First-principles data

According to RPBE//r2SCAN+rVV10, a neutral Se atom on As's site in clean (001) surface of GaAs in the c(4×4)β structure (1.28 nm² cell) (remark: r2SCAN+rVV10 missed its lab check; may include the trapping of the dopant's carrier; the dopant has lost some of that site's bonds) has a segregation energy from the eighth atomic layer to the second atomic layer (a fourfold site next to two anions) (negative if favourable) of -0.10 eV and a segregation energy from the eighth atomic layer to the second atomic layer (a threefold site next to one anion) (negative if favourable) of -0.60 eV.